{"formula": "orthorhombic InAl4SbAs4", "sg": "Imm2", "case": "+0.5% (001) biaxial strain", "xc": "r2SCAN", "longest As–X distance (X = first-shell neighbor) [Å]": 2.627, "(001) out-of-plane strain [%]": -0.496}
{"formula": "orthorhombic Ga2Al3P4As", "sg": "Imm2", "case": "-2.4% (010) biaxial strain", "xc": "r2SCAN", "longest As–X distance (X = first-shell neighbor) [Å]": 2.415, "(010) out-of-plane strain [%]": 1.495}
{"formula": "Al5P3As2", "sg": "Imm2", "case": "at 1 GPa", "xc": "r2SCAN", "longest As–X distance (X = first-shell neighbor) [Å]": 2.442, "volumetric strain [%]": -1.142}
{"formula": "Al4PAs3", "sg": "Amm2", "case": "at 4 GPa", "xc": "r2SCAN", "longest As–X distance (X = first-shell neighbor) [Å]": 2.423, "volumetric strain [%]": -4.452}
{"formula": "triclinic AsSBr", "sg": "P-1", "case": "under 6 GPa pressure", "xc": "rVV10", "longest As–X distance (X = first-shell neighbor) [Å]": 2.838, "volumetric strain [%]": -14.11}
{"formula": "triclinic AsCl2Br", "sg": "P1", "xc": "HSE06+D3", "longest As–X distance (X = first-shell neighbor) [Å]": 2.339}
{"formula": "orthorhombic IrAsTe", "sg": "Pmn2_1", "case": "+2% (100) biaxial strain", "xc": "r2SCAN", "longest As–X distance (X = first-shell neighbor) [Å]": 2.710, "(100) out-of-plane strain [%]": -1.325}
{"formula": "BiAsSe", "sg": "C2/m", "case": "at 1 GPa", "xc": "r2SCAN+D3(BJ)", "longest As–X distance (X = first-shell neighbor) [Å]": 2.452, "volumetric strain [%]": -2.397}
{"formula": "Al4P2AsSb", "sg": "Amm2", "case": "-1.5% biaxial strain in the (001) plane", "xc": "r2SCAN", "longest As–X distance (X = first-shell neighbor) [Å]": 2.474, "(001) out-of-plane strain [%]": 1.402}
{"formula": "monoclinic La4PAsSb2", "sg": "P2/m", "case": "+1% strain applied along the [001] axis", "xc": "r2SCAN", "longest As–X distance (X = first-shell neighbor) [Å]": 3.123, "average lateral strain [%]": -0.283}
{"formula": "AsF4", "sg": "P1", "xc": "rVV10", "longest As–X distance (X = first-shell neighbor) [Å]": 1.944}
{"formula": "orthorhombic GaAl3PAs3", "sg": "Amm2", "case": "+1.5% (001) biaxial strain", "xc": "r2SCAN", "longest As–X distance (X = first-shell neighbor) [Å]": 2.478, "(001) out-of-plane strain [%]": -1.413}
{"formula": "monoclinic InAl3AsSb3", "sg": "Cm", "case": "under 3 GPa pressure", "xc": "HSE06", "longest As–X distance (X = first-shell neighbor) [Å]": 2.520, "volumetric strain [%]": -4.699}
{"formula": "orthorhombic Al3BP3As", "sg": "Pmm2", "case": "+1.5% (001) biaxial strain", "xc": "r2SCAN", "longest As–X distance (X = first-shell neighbor) [Å]": 2.418, "(001) out-of-plane strain [%]": -1.197}
{"formula": "orthorhombic Ga2Al3As3Sb2", "sg": "Imm2", "case": "+1.5% (001) biaxial strain", "xc": "HSE06", "longest As–X distance (X = first-shell neighbor) [Å]": 2.513, "(001) out-of-plane strain [%]": -1.392}
{"formula": "orthorhombic InAlPAs", "sg": "Pmm2", "case": "+0.75% strain applied along the [001] axis", "xc": "HSE06", "longest As–X distance (X = first-shell neighbor) [Å]": 2.610, "average lateral strain [%]": -0.249}
{"formula": "orthorhombic Al6As5Sb", "sg": "C222", "case": "under 2 GPa pressure", "xc": "r2SCAN", "longest As–X distance (X = first-shell neighbor) [Å]": 2.459, "volumetric strain [%]": -2.590}
{"formula": "orthorhombic InGa3Sb3As", "sg": "Pmm2", "case": "+1.5% strain applied along the [100] axis", "xc": "r2SCAN", "longest As–X distance (X = first-shell neighbor) [Å]": 2.567, "average lateral strain [%]": -0.369}
{"formula": "orthorhombic BAlAs2", "sg": "Pmm2", "case": "+3% (001) biaxial strain", "xc": "HSE06", "longest As–X distance (X = first-shell neighbor) [Å]": 2.455, "(001) out-of-plane strain [%]": -2.317}
{"formula": "orthorhombic Cs2AuAs", "sg": "Cmcm", "case": "under 6 GPa pressure", "xc": "r2SCAN", "longest As–X distance (X = first-shell neighbor) [Å]": 2.478, "volumetric strain [%]": -18.59}
{"formula": "monoclinic Be2Sn2P3As", "sg": "C2", "case": "+2.4% (001) biaxial strain", "xc": "r2SCAN", "longest As–X distance (X = first-shell neighbor) [Å]": 2.294, "(001) out-of-plane strain [%]": -1.454}
{"formula": "orthorhombic In4NAs3", "sg": "Amm2", "case": "-0.75% (001) biaxial strain", "xc": "r2SCAN", "longest As–X distance (X = first-shell neighbor) [Å]": 2.689, "(001) out-of-plane strain [%]": 0.916}
{"formula": "monoclinic NaGaAs", "sg": "C2/m", "case": "-2% (001) biaxial strain", "xc": "HSE06", "longest As–X distance (X = first-shell neighbor) [Å]": 3.058, "(001) out-of-plane strain [%]": 1.877}